DFT results

Na2BiSnBr8 (space group P2/m) was studied in r2SCAN+rVV10, where its electron effective mass at 5° from [101] equals 1.1 m_e, its conduction-band effective mass along b equals 8.2 m_e and its electron effective mass at 8° from [101̄] equals 11 m_e. Sc4Zn2In5 (space group P2/m) was studied in DFT-r2SCAN, where its Bader partial charge averaged over Sc sites equals 1.42 e, its Bader partial charge averaged over Zn sites equals -1.02 e and its Bader partial charge averaged over In sites equals -0.72 e.